First-principles data

[r2SCAN+rVV10] substrate-free HfO2 film 8 cation layers thick, cut parallel to the (011) plane of the monoclinic P21/c crystal, clean slab (remark: not checked against measurements): average nearest-neighbour bond length in cation plane 1 counted inwards from the surface (mean of upper and lower faces) = 2.062 Å, average nearest-neighbour bond length in cation plane 2 counted inwards from the surface (mean of upper and lower faces) = 2.120 Å, average nearest-neighbour bond length in cation plane 3 counted inwards from the surface (mean of upper and lower faces) = 2.123 Å, average nearest-neighbour bond length in cation plane 4 counted inwards from the surface (mean of upper and lower faces) = 2.127 Å
[r2SCAN+rVV10] a free-standing (010) film of 6 cation layers cut from non-polar orthorhombic (Pbcn) Hf0.5Zr0.5O2, indexed on a 4.9 × 5.7 × 5.2 Å cell, Hf and Zr in alternate planes, bare (remark: not checked against measurements): average bond distance in metal layer 1 counting from the face with the higher vacuum energy = 2.042 Å, average bond distance in metal layer 2 counting from the face with the higher vacuum energy = 2.087 Å, average bond distance in metal layer 3 counting from the face with the higher vacuum energy = 2.089 Å, average bond distance in metal layer 4 counting from the face with the higher vacuum energy = 2.089 Å, average bond distance in metal layer 5 counting from the face with the higher vacuum energy = 2.087 Å, average bond distance in metal layer 6 counting from the face with the higher vacuum energy = 2.044 Å